Computed values

Task: estimate the HSE06 hybrid DFT result for triclinic Hg2P2O7·2H2O (P-1, #2).
Answer: calculated band gap 3.77 eV